Simulation summary

According to r²SCAN+rVV10, WHg$_{2}$O$_{4}$ (C2/c, no. 15) has an average phonon frequency of the Hg atoms of 83 cm⁻¹, an average phonon frequency of the W atoms of 194 cm⁻¹ and an average phonon frequency of the O atoms of 446 cm⁻¹.

According to r²SCAN+U, ZnMnC$_{2}$O$_{6}$ (R-3, no. 148) has an average phonon frequency of the Zn atoms of 165 cm⁻¹, an average phonon frequency of the Mn atoms of 184 cm⁻¹, an average phonon frequency of the C atoms of 1015 cm⁻¹ and an average phonon frequency of the O atoms of 529 cm⁻¹.

According to r²SCAN+rVV10, AlOCl (Pmmn, no. 59) has an average phonon frequency of the Al atoms of 392 cm⁻¹, an average phonon frequency of the O atoms of 519 cm⁻¹ and an average phonon frequency of the Cl atoms of 217 cm⁻¹.

According to r²SCAN+U, Nb$_{6}$MnK$_{2}$Cl$_{18}$ (R-3, no. 148) has an average phonon frequency of the K atoms of 66 cm⁻¹, an average phonon frequency of the Mn atoms of 129 cm⁻¹, an average phonon frequency of the Nb atoms of 213 cm⁻¹ and an average phonon frequency of the Cl atoms of 196 cm⁻¹.

According to r2SCAN, Zn$_{4}$P$_{6}$ON$_{12}$ (I-43m, no. 217) has an average phonon frequency of the Zn atoms of 174 cm⁻¹, an average phonon frequency of the P atoms of 595 cm⁻¹, an average phonon frequency of the O atoms of 376 cm⁻¹ and an average phonon frequency of the N atoms of 681 cm⁻¹.

According to r²SCAN+U, SnMnF$_{6}$ (R-3, no. 148) has an average phonon frequency of the Mn atoms of 204 cm⁻¹, an average phonon frequency of the Sn atoms of 220 cm⁻¹ and an average phonon frequency of the F atoms of 292 cm⁻¹.

At the r²SCAN+U level, AuNiCuO$_{4}$ (Imma, no. 74) shows an average phonon frequency of 310 cm⁻¹, a Debye characteristic temperature from the first moment of the phonon spectrum of 594 K, a max. phononic bandgap width of 0 cm⁻¹, a phonon zero-point energy E$_{ZP}$ of 57.6 meV per atom and a c$_{V}$(298 K) of 0.370 J/g·K.

According to r²SCAN+rVV10, AuBa$_{2}$N (R-3m, no. 166) has an average phonon frequency of the Ba atoms of 90 cm⁻¹, an average phonon frequency of the Au atoms of 44 cm⁻¹ and an average phonon frequency of the N atoms of 244 cm⁻¹.

According to r2SCAN, SnCaSr (Pnma, no. 62) has an average phonon frequency of the Sr atoms of 88 cm⁻¹, an average phonon frequency of the Ca atoms of 159 cm⁻¹ and an average phonon frequency of the Sn atoms of 91 cm⁻¹.

At the r²SCAN+rVV10 level, La$_{4}$SbTe$_{2}$Se (P2/m, no. 10) shows an average phonon frequency of the La atoms of 98 cm⁻¹, an average phonon frequency of the Sb atoms of 122 cm⁻¹, an average phonon frequency of the Te atoms of 105 cm⁻¹ and an average phonon frequency of the Se atoms of 135 cm⁻¹.

At the r²SCAN+rVV10 level, C3BiH9 (P-1) shows an average phonon frequency of the C atoms of 589 cm⁻¹, an average phonon frequency of the Bi atoms of 71 cm⁻¹ and an average phonon frequency of the H atoms of 1543 cm⁻¹.

At the r²SCAN+rVV10 level, Na2MnGe2Se6 (I4/mcm) shows an average phonon frequency of the Na atoms of 115 cm⁻¹, an average phonon frequency of the Mn atoms of 156 cm⁻¹, an average phonon frequency of the Ge atoms of 202 cm⁻¹ and an average phonon frequency of the Se atoms of 135 cm⁻¹.